Simulation summary

## La2Rh3Zn (No. 166), Al dopant on a Zn site (Al_Zn), 1 in 4
GGA-PBEsol results
density of electronic states g(E) within roughly 0.4 eV on either side of the Fermi level: 0.474 states/eV per atom

## Ag3BiSe4 (No. 121), Mg dopant on an Ag site (Mg_Ag) (site 1 of 2), 1 in 12
r²SCAN results
density of electronic states g(E) within roughly 0.4 eV on either side of the Fermi level: 0.528 states/eV per atom

## A15 Nb3Ir, Ag dopant on an Ir site (Ag_Ir), 1 in 8
GGA-PBEsol results
density of electronic states g(E) within roughly 0.4 eV on either side of the Fermi level: 0.816 states/eV per atom

## Zr2NiSi3 (No. 69), Ta dopant on a Zr site (Ta_Zr) (next to 2 Ni and 10 Si), 1 in 8
optB86b-vdW results
density of electronic states g(E) within roughly 0.4 eV on either side of the Fermi level: 0.300 states/eV per atom

## Pd6Ga8Al (R-3), neutral Ga interstitial, 30-atom cell
MGGAC results
density of electronic states g(E) within roughly 0.4 eV on either side of the Fermi level: 0.249 states/eV per atom

## Mg3Y3Ir2Al (P31m), Ag substituting for Ir, 1 in 6
vdW-DF3-opt2 results
density of electronic states g(E) within roughly 0.4 eV on either side of the Fermi level: 0.641 states/eV per atom

## C15 TiCr2, Sb dopant on a Ti site (Sb_Ti), 25% Sb
HLE17 results
density of electronic states g(E) within roughly 0.4 eV on either side of the Fermi level: 0.959 states/eV per atom

## Na2FeBr4 (No. 65), Cl dopant on a Br site (Cl_Br) (5-fold site), 25% Cl
GGA-PBEsol results
density of electronic states g(E) within roughly 0.4 eV on either side of the Fermi level: 0.464 states/eV per atom
electron spin polarization in an energy window around EF: -99.98 %
net spin magnetic moment per cell: 4 μB
highest spin moment of any atom: 3.496 μB

## RhAl5 (I4/mcm), Ag substituting for Rh, 12.5% Ag
vdW-DF-cx results
density of electronic states g(E) within roughly 0.4 eV on either side of the Fermi level: 0.320 states/eV per atom

## W2C (P-31m), In substituting for W, 1 in 18
HSE results
density of electronic states g(E) within roughly 0.4 eV on either side of the Fermi level: 0.388 states/eV per atom

## NiAu3As8 (No. 148), neutral As-site vacancy (V_As) (next to 1 As, 2 Au and 1 Ni), 24-atom cell
rev-vdW-DF2 results
density of electronic states g(E) within roughly 0.4 eV on either side of the Fermi level: 0.434 states/eV per atom

## HfMnSi (No. 62), As dopant on a Si site (As_Si), 25% As
HSE results
density of electronic states g(E) within roughly 0.4 eV on either side of the Fermi level: 0.378 states/eV per atom
electron spin polarization in an energy window around EF: -48.74 %
net spin magnetic moment per cell: 11.15 μB
highest spin moment of any atom: 3.328 μB